Computed values

compound & space group & system & theory & remark & result \\
\hline
transition state 3 in the aqueous-phase In–N scission of the InN model cluster InCl$_{2}$(H$_{2}$O)-NHIn(OH)$_{2}$(H$_{2}$O) by H$_{3}$PO$_{4}$ & - & 3 further explicit waters, etchant at 1 mol/L, a path on which the metal first binds the new group; at this point: In-N breaks, In-O breaks and H transfer & ωB97M-V/SMD//B3LYP-D4 & - & In-N Wiberg bond order (bond to the leaving group) 0.12; intrinsic atomic orbital charge on the central In 1.30 e; intrinsic atomic orbital charge on the leaving N -1.01 e \\
CdTe & F-43m & in biaxial tension in (110), equal strains in the plane, free along its normal & r²SCAN & past the first instability in r2SCAN & stiffness of the softest long-wavelength acoustic wave (at 12% biaxial strain) 3.2 GPa; stiffness of the softest long-wavelength acoustic wave (at 14% biaxial strain) -11.4 GPa \\
Pt adatom on Cl-precovered (5.1 per nm²), Si-terminated PtSi(011) (axes b < a < c) & - & 1.58 nm² cell & rev-vdW-DF2 & the surface itself rearranges & shortest bond from adsorbate Pt to surface Si 2.29 Å; shortest bond from adsorbate Pt to surface Pt 2.79 Å \\
HF-mediated Si–N bond cleavage in the Si(NH$_{2}$)$_{2}$(OH)-NHSiH$_{3}$ cluster model of SiN_x in water & - & 6 further explicit waters, etchant at 1 mol/L, an alternative to the lowest path found, associative path & LC-ωPBE-D3(BJ)/SMD//B3LYP-D4 & this method missed its lab check; rough, as a constrained structure stands in for a saddle; ωB97M-V's Si-N barriers are far below those from measured etch rates & Gibbs energy barrier at 25 °C (largest rise from the reactants or any minimum reached first) 50.1 kJ/mol \\
reaction TiCpCl3* → TiCpCl2* + Cl* on Si/Ti-terminated Ti5Si3(0001) & - & - & RPBE//rev-vdW-DF2 & the program warned about an electronic state; the path may rise further; it probably has a faster way to split; only an estimate, as no saddle converged & activation barrier from the adsorbed reactant 0.00 eV; energy of the transition state relative to the gas-phase reactant -1.04 eV \\
the reaction MoO2Br2* + H* → MoO2Br* + HBr* on Si-terminated Mo5Si3(110) & - & - & optB88-vdW//rev-vdW-DF2 & the same calculation in rev-vdW-DF2 missed its lab check; a much lower path may exist & activation barrier from the separately adsorbed reactants 1.97 eV \\
zinc blende ZnSe & F$\bar{4}$3m & Fe in an interstitial position, charge +1, 3 unpaired electrons, no free-carrier scattering & r2SCAN + T-matrix and Boltzmann transport & this method missed its lab check on dopants that give free carriers; the defect's scattering is probably a little low; leaves out scattering by the defect's spin or reorientation & threshold defect concentration (lowering the lattice thermal conductivity at 300 K by 10%) 2.4e+19 cm⁻³; threshold defect concentration (lowering the lattice thermal conductivity at 300 K by 50%) 4e+20 cm⁻³ \\
amorphous indium zinc oxide with an atomic In:Zn ratio of 1:5 & - & O atom (bonded to 1 In and 4 Zn at 2.04 to 2.44 Å), defect-free, quenched sample 3 & HSE06 on r2SCAN geometries & such values missed their lab check; a learned potential made the glass & quadrupole coupling C_Q of ¹⁷O -4.17 MHz \\